DFT results

Formula  Space group  System  experiment  Functional  Remark  Result
cesium hexachlorogermanate (Cs₂GeCl₆)  No. 225  (111) face, 5.9-Å-thick slab  -  HSE06  -  calculated lowest direct band-gap energy E_dir 3.873 eV
silicon (Si)  -  neutral silicon self-interstitial (Siᵢ), supercell of 54 atoms  -  PBE  -  largest displacement of a host atom 0.089 Å
ordered CuAl₀.₅Ga₀.₅S₂  No. 82  -  -  PBE+D3(BJ)  -  ΔHf -0.76 eV/atom
VCo2Sn  Fm-3m  Mn substituting for V, 1 in 8  -  PBE  -  lattice parameter a 6.015 Å; mean distance between the dopant and its 8 nearest neighbours 2.633 Å; atomic volume change ΔΩ/Ω0 -0.071 %
aluminum arsenide (AlAs)  -  substitutional silicon on the arsenic site (Si_{As}), 1 out of 27  -  r2SCAN  -  lattice parameter a 5.680 Å; mean distance between the dopant and its 4 nearest neighbours 2.430 Å; atomic volume change ΔΩ/Ω0 0.138 %
MoPt2-type VPt₂  -  (010) face, 3.8-Å-thick slab  -  PBEsol  -  surface energy σ 2.95 J m⁻²
PtPdSi₂  No. 26  (010) face, 6.0-Å-thick slab  -  PBE  -  vacuum work function 4.78 eV
ferroelectric orthorhombic hafnia  -  (100) face, 10.4-Å-thick slab  -  HSEsol  doubtful: the cells may differ in a second way, such as a distortion that only some of them made, so their differences needn't come from the stated change  ionization potential 8.34 eV
FeCoTe2  Imm2  (100) surface, 3.9 Å film  -  PBEsol  doubtful  surface energy σ 0.45 J m⁻²
Li₂Y  No. 227  neutral lithium antisite on the yttrium site (Li_{Y}), supercell size: 24 atoms, chemical potential limit: Y-rich  -  MACE-MPA-0 (machine-learned potential)  -  defect formation energy -0.36 eV
Zn4SSe2Te  P3m1  (11-20) surface, 8.0 Å film  -  HSE06@PBE  -  ionization potential 6.08 eV
6H-ZnS  P63mc  (10-10) surface, 10.9 Å film  ZnS (phase not stated): ionisation energy = 7.5 eV  r2SCAN  -  ionization potential 5.34 eV